PtFe [R-3m], (10-10) surface, 3.9 Å film | SevenNet-0 (machine-learned potential) | surface energy per unit area: 1.6 J/m2